Computed values

| Compound | Space group | Method | Result | expt. |
|---|---|---|---|---|
| LiV₃O₈ | No. 11 | DFT (r2SCAN) | mass density 3.55 g/cm3; E_compound − E_competing phases -5 meV atom⁻¹; cohesive energy Ec 5.70 eV atom⁻¹ | - |
| MgHg₃S₄ | No. 215 | DFT (r2SCAN) | mass density 6.23 g/cm3; E_compound − E_competing phases 39 meV atom⁻¹; cohesive energy Ec 2.43 eV atom⁻¹ | - |
| Na₂Ge(OH)₆ | No. 148 | r2SCAN+rVV10 | mass density 2.95 g/cm3; E_compound − E_competing phases -11 meV atom⁻¹; cohesive energy Ec 3.95 eV atom⁻¹ | - |
| rock-salt ScS | - | DFT (PBEsol) | mass density 3.75 g/cm3; E_compound − E_competing phases 19 meV atom⁻¹; DOS at the Fermi level 0.50 per eV per atom | density = 3.59 g/cm³ (pycnometry) |
| Hf₂GaN | No. 194 | DFT (r2SCAN) | mass density 11.90 g/cm3; E_compound − E_competing phases 46 meV atom⁻¹; cohesive energy Ec 6.30 eV atom⁻¹; DOS at the Fermi level 0.29 per eV per atom | - |
| Nb₄Cu₃ | No. 191 | DFT (r2SCAN) | mass density 8.78 g/cm3; E_compound − E_competing phases 29 meV atom⁻¹; cohesive energy Ec 5.31 eV atom⁻¹; DOS at the Fermi level 0.83 per eV per atom | - |
| K₃In₄Bi₄ | No. 12 | r2SCAN+rVV10 | mass density 6.17 g/cm3; E_compound − E_competing phases 31 meV atom⁻¹; cohesive energy Ec 2.46 eV atom⁻¹; DOS at the Fermi level 0.28 per eV per atom | - |
| TaPd₉Sn₂ | No. 123 | DFT (r2SCAN) | mass density 12.04 g/cm3; E_compound − E_competing phases 39 meV atom⁻¹; cohesive energy Ec 4.74 eV atom⁻¹; DOS at the Fermi level 0.45 per eV per atom | - |
| Li₂MnF₆ | No. 136 | r2SCAN+U | mass density 3.34 g/cm3; E_compound − E_competing phases -82 meV atom⁻¹ | - |
| Zn₂Fe₇O₁₂ | No. 141 | r2SCAN+U | mass density 5.21 g/cm3; E_compound − E_competing phases 6 meV atom⁻¹ | - |
| V₂InC | No. 194 | DFT (r2SCAN) | mass density 7.17 g/cm3; E_compound − E_competing phases -7 meV atom⁻¹; cohesive energy Ec 5.26 eV atom⁻¹; DOS at the Fermi level 0.60 per eV per atom | - |
| Na₂Ga₂Ge | No. 63 | DFT (r2SCAN) | mass density 3.66 g/cm3; E_compound − E_competing phases 81 meV atom⁻¹; cohesive energy Ec 2.48 eV atom⁻¹; DOS at the Fermi level 0.33 per eV per atom | - |
| PtAu₂Sn₄ | No. 12 | r2SCAN+rVV10 | mass density 11.10 g/cm3; E_compound − E_competing phases 6 meV atom⁻¹; cohesive energy Ec 4.21 eV atom⁻¹; DOS at the Fermi level 0.33 per eV per atom | - |
| SrCaSi₄ | No. 119 | DFT (r2SCAN) | mass density 3.07 g/cm3; E_compound − E_competing phases 24 meV atom⁻¹; cohesive energy Ec 4.16 eV atom⁻¹; DOS at the Fermi level 0.26 per eV per atom | SrCaSi4 (P-3m1): density = 2.93 g/cm³ (directly measured density) |
| Zn2TeS | Cm | DFT (r2SCAN) | mass density 5.08 g/cm3; E_compound − E_competing phases 50 meV atom⁻¹; cohesive energy Ec 2.77 eV atom⁻¹ | - |
| orthorhombic SrNbO₃ | - | r2SCAN+rVV10 | mass density 5.85 g/cm3; E_compound − E_competing phases -7 meV atom⁻¹; cohesive energy Ec 6.61 eV atom⁻¹; DOS at the Fermi level 0.26 per eV per atom | - |
| CaAl₂O₄ | No. 11 | DFT (r2SCAN) | mass density 3.63 g/cm3; E_compound − E_competing phases -11 meV atom⁻¹; cohesive energy Ec 6.27 eV atom⁻¹ | CaAl2O4 (P21/c): density = 2.981 g/cm³ (298 K) |
| AcN | No. 186 | r2SCAN+rVV10 | mass density 8.12 g/cm3; E_compound − E_competing phases 29 meV atom⁻¹; cohesive energy Ec 5.64 eV atom⁻¹ | - |
| AgSnTe2 | P4/mmm | DFT (r2SCAN) | mass density 7.12 g/cm3; E_compound − E_competing phases 65 meV atom⁻¹; cohesive energy Ec 2.80 eV atom⁻¹; DOS at the Fermi level 0.54 per eV per atom | - |
| SrCrF4 | I4/mcm | r2SCAN+U | mass density 4.07 g/cm3; E_compound − E_competing phases -6 meV atom⁻¹ | SrCrF4 (I-4c2): density = 4.11 g/cm³ (direct density measurement) |
| DyFe2Al | P-3m1 | DFT (r2SCAN) | mass density 7.49 g/cm3; E_compound − E_competing phases 60 meV atom⁻¹; DOS at the Fermi level 0.54 per eV per atom | - |
| Ba2InO3F | P4/nmm | DFT (r2SCAN) | mass density 6.24 g/cm3; E_compound − E_competing phases -20 meV atom⁻¹; cohesive energy Ec 5.08 eV atom⁻¹ | - |
| Sr₃Ga₂As₄ | No. 15 | DFT (r2SCAN) | mass density 4.78 g/cm3; E_compound − E_competing phases -6 meV atom⁻¹; cohesive energy Ec 3.56 eV atom⁻¹ | density = 4.847 g/cm³ (single crystal, 200 K, calculated from X-ray cell) |
| Zr₂TaSi₂ | No. 127 | DFT (r2SCAN) | mass density 7.91 g/cm3; E_compound − E_competing phases -12 meV atom⁻¹; cohesive energy Ec 6.60 eV atom⁻¹; DOS at the Fermi level 0.35 per eV per atom | - |